We ran HSE06 on SrPdAl3 in I4mm and found that its computed band gap E_g is 0.00 eV.

When LaYO3 in C2/m is calculated with DD-RSH-CAM+SOC, the computed band gap E_g is 6.71 eV.

When monoclinic ordered Cd₀.₅Hg₀.₂₅Zn₀.₂₅Se in #8 (under biaxial strain of -0.8% in the (001) plane) is calculated with r2SCAN, the computed band gap E_g is 0.62 eV.

When tetragonal GaBi in #129 is calculated with HSE06, the computed band gap E_g is 0.00 eV.

When NbTa2Mo in Fm-3m (on the lattice of NbW2Mo) is calculated with HSE06, the computed band gap E_g is 0.00 eV.

When monoclinic ordered Ba₀.₂₅Ca₀.₇₅ZnGe in #12 (uniaxial strain ε = -0.8% along [001]) is calculated with HSE06, the computed band gap E_g is 0.00 eV.

When trigonal MgAgInSn in #156 (in the MgPdInSn lattice) is calculated with optB86b-vdW, the computed band gap E_g is 0.00 eV.

When Mg2Zn3Se3TeS in Cm is calculated with GLLB-SC, the computed band gap E_g is 2.34 eV.

We ran revTPSS on wurtzite AlN (under biaxial strain of -1.5% in the (112̄0) plane) and found that its computed band gap E_g is 4.20 eV. Measurements on unstrained AlN (adamantine, P63mc) find a band gap of 6.2 eV (300 K).

When MgCN2 in R-3m (-2% biaxial strain in the (0001) plane) is calculated with GLLB-SC, the computed band gap E_g is 6.04 eV.

When triclinic MoN₂F₄ in #2 (uniaxial [100] strain of +1.6%, laterally clamped) is calculated with rMS-RPBEl (remark: doubtful: a control may not isolate what it is meant to, or may not be quite as described), the computed band gap E_g is 0.42 eV.

When tetragonal CaAuGa₆ in #123 is calculated with HSE06, the computed band gap E_g is 0.00 eV.

When zinc-blende ZnSe in F-43m (+1.5% uniaxial strain along [110]) is calculated with r2SCAN, the computed band gap E_g is 1.81 eV. Experimentally, unstrained ZnSe (F-43m) has a band gap of 2.67 eV (300 K, direct).

When K2BrClF2 in I4mm is calculated with r2SCAN0, the computed band gap E_g is 4.80 eV.

We ran TM on tetragonal Ba₂PtSe in #123 and found that its computed band gap E_g is 1.22 eV.

When YAgSeS in P3m1 (-1% biaxial strain in the (0001) plane) is calculated with MS-B86bl, the computed band gap E_g is 1.97 eV.